DFT results

α-LiFeO2-type LiInO2
functional: MACE-MPA-0 (machine-learned potential)
E_f: -1.85 eV/atom

RhCuAl2 [P4/mmm]
functional: LDA
remark: doubtful: it includes the strain energy of another functional's geometry
E_f: -0.65 eV/atom

CuPt-ordered In0.5Al0.5P
functional: PBE
E_f: -0.41 eV/atom

TiNbRu2 [P4/mmm]
functional: PBE
E_f: -0.46 eV/atom

TaRhAl2 [P4/mmm]
functional: PBE
E_f: -0.46 eV/atom

NbAl2Ir [P4/mmm]
functional: PET-MAD-S 1.6 (machine-learned potential)
E_f: -0.58 eV/atom

wurtzite AlN
functional: SevenNet-0 (machine-learned potential)
E_f: -1.45 eV/atom
experimental value: formation enthalpy = -75 kcal/mol (298 K)

Li2AuSn [F-43m]
functional: PET-OMAD-S (machine-learned potential)
E_f: -0.56 eV/atom

ordered AlAs0.25P0.75 [P-4m2]
functional: PET-MAD-S 1.6 (machine-learned potential)
E_f: -0.70 eV/atom

Hf2NbCN2 [P3m1]
functional: LDA
remark: doubtful: it includes the strain energy of another functional's geometry
E_f: -1.62 eV/atom

Lu2ZrB6 [R-3m]
functional: TPSS
remark: doubtful: it includes the strain energy of another functional's geometry
E_f: -0.90 eV/atom

MoZr3N4 [P-6m2]
functional: LDA
E_f: -1.69 eV/atom

RuS2 [P42/mnm]
functional: r²SCAN
E_f: -0.40 eV/atom
experimental value: RuS2 (Pa-3): formation enthalpy = -48.1 kcal/mol, or -0.695 eV/atom (298 K)

TiNb2N3 [P-6m2]
functional: r²SCAN
E_f: -1.42 eV/atom

SrCd2As2 [P-3m1]
functional: vdW-DF-C09
remark: doubtful: it includes the strain energy of another functional's geometry
E_f: -0.67 eV/atom

VTaC2 [P-6m2]
functional: PBEsol
E_f: -0.37 eV/atom

Li4SeS [R-3m], 2 + 2 superlattice
functional: PET-OMat-S (machine-learned potential)
E_f: -1.31 eV/atom

W3Nb2 [R-3m]
functional: SevenNet-l3i5 (machine-learned potential)
E_f: -0.09 eV/atom

beta-cristobalite-type GeO2 [I-42d]
functional: RPBE
E_f: -1.40 eV/atom
experimental value: GeO2 (phase not stated): formation enthalpy = -580 kJ/mol (298 K)

Heusler TiPd2Al [Fm-3m]
functional: PBEsol
E_f: -0.77 eV/atom

RuWMo2 [Fm-3m]
functional: PBE
E_f: 0.20 eV/atom

In3BP4 [P-43m]
functional: PBEsol
E_f: -0.07 eV/atom

AlSb [F-43m]
functional: PBEsol
E_f: -0.11 eV/atom
experimental value: formation enthalpy = -50.2 kJ/mol, or -0.26 eV/atom

HfZrCN [P3m1]
functional: PBEsol
E_f: -1.30 eV/atom